Within harmonic transition-state theory on rev-vdW-DF2, RuO(C6H6)(ads) → RuO(ads) + C6H6(ads) on Ru(10-11) (remark: this method missed its lab check on barriers; close to its periodic image, so may depend on the cell's size) is found to have a log10(k_1/s⁻¹), forward step, T = 200 °C of 11.3, a log10(k_1/s⁻¹), forward step, T = 300 °C of 11.5, a log10(k_1/s⁻¹), forward step, T = 400 °C of 11.6 and a base-10 logarithm of the per-site reverse rate constant in s⁻¹ at 300 °C and unit coverages of 8.4.

the reaction CNH2* → NH2* + C* on Mo(111) was studied in harmonic transition-state theory on r²SCAN+rVV10//rev-vdW-DF2 (remark: the same calculation in rev-vdW-DF2 missed its lab check on barriers), where its log10(k_1/s⁻¹), forward step, T = 200 °C equals 4.1, its log10(k_1/s⁻¹), forward step, T = 300 °C equals 5.8 and its log10(k_1/s⁻¹), forward step, T = 400 °C equals 7.0.